Calculated properties

Crystal & Symmetry & System & Functional & Remark & Result \\
\hline
LaCoAlGa & Cmc2$_{1}$ & - & GGA-PBEsol & doubtful & avg. NN distance r$_{NN}$ 2.481 Å; lattice constant b 9.797 Å \\
ScPt$_{5}$In$_{2}$ & I4/mmm & under biaxial strain of +1.5% in the (001) plane, other dimensions fixed & r²SCAN & - & avg. NN distance r$_{NN}$ 2.832 Å; smallest first-neighbour distance of indium 2.820 Å; first-shell In bond distance (max.) 2.974 Å \\
Co$_{3}$Pt & I4/mmm & uniaxial [001] strain of -4.5%, laterally clamped & GGA-PBEsol & - & avg. NN distance r$_{NN}$ 2.490 Å; smallest first-neighbour distance of cobalt 2.490 Å; first-shell Co bond distance (max.) 2.550 Å \\
MgTi$_{2}$C & R$\bar{3}$m & applied [11$\bar{2}$0]–[0001] shear of +1.8% & r²SCAN & - & avg. NN distance r$_{NN}$ 2.355 Å; smallest first-neighbour distance of magnesium 3.091 Å; first-shell Mg bond distance (max.) 3.175 Å \\
Ga$_{3}$AlBSb$_{5}$ & R3m & under biaxial strain of +3% in the (0001) plane, other dimensions fixed & r²SCAN & - & avg. NN distance r$_{NN}$ 2.593 Å; smallest first-neighbour distance of gallium 2.671 Å; first-shell Ga bond distance (max.) 2.674 Å \\
V$_{2}$Ru$_{3}$Ir$_{3}$ & R$\bar{3}$m & applied [0001]–[11$\bar{2}$0] shear of +3.6% & r²SCAN & - & avg. NN distance r$_{NN}$ 2.644 Å; smallest first-neighbour distance of ruthenium 2.644 Å; first-shell Ru bond distance (max.) 2.723 Å \\
Sc7Ni2Te2 & Imm2 & +3% uniaxial strain along [100], other dimensions held & r²SCAN & - & avg. NN distance r$_{NN}$ 2.743 Å; smallest first-neighbour distance of nickel 2.616 Å; first-shell Ni bond distance (max.) 3.038 Å \\
YGa$_{3}$ & Pm$\bar{3}$m & under biaxial strain of -3% in the (001) plane, other dimensions fixed & r²SCAN & - & avg. NN distance r$_{NN}$ 2.912 Å; smallest first-neighbour distance of gallium 2.912 Å; first-shell Ga bond distance (max.) 2.957 Å \\